DFT results

hybrid DFT (HSE06) predicts that F$_{6}$MgRa$_{2}$ (#225) has a theoretical energy gap of 8.88 eV.
hybrid DFT (HSE06) gives PbLaO2Br (Cmcm) a theoretical energy gap of 3.86 eV.